Calculated properties

BaCaZn4As4 (space group Cmmm) by r2SCAN → formation energy -0.72 eV per atom
Ir2PtSi2 (space group P-3m1, trigonal) by PBEsol → formation energy -0.60 eV per atom
CuNi3Rh6Ru6 (space group Fmm2, orthorhombic) by SevenNet-l3i5 (machine-learned potential) → formation energy 0.07 eV per atom
AsEuNi5P2 (space group Cmcm, orthorhombic) by PBE+U → formation energy -0.68 eV per atom
Hf3Se7Te3Zr2 (space group P3m1, trigonal) by rev-vdW-DF2 → formation energy -1.20 eV per atom
BAl2N2As (space group P3m1) by AM05 (remark: doubtful: it includes the strain energy of another functional's geometry) → formation energy -0.80 eV per atom
AsBi2ClSe (space group I-4m2, tetragonal) by PBEsol → formation energy 0.00 eV per atom
O12RuSr8Ti (space group R-3, rhombohedral) by MACE-MPA-0 (machine-learned potential) → formation energy -2.74 eV per atom
PdCu2Sn4 (space group C2/m) by PBEsol → formation energy -0.20 eV per atom
Cl3CuMg (space group R-3, rhombohedral) by r2SCAN (remark: doubtful: it relaxed to a cell whose proportions differ from the given one's by over 8%) → formation energy -1.51 eV per atom
Co4NiSi9W (space group R3m, rhombohedral) by PBEsol → formation energy -0.49 eV per atom
CoCu4Ta (space group F-43m, cubic) by MACE-MPA-0 (machine-learned potential) → formation energy 0.09 eV per atom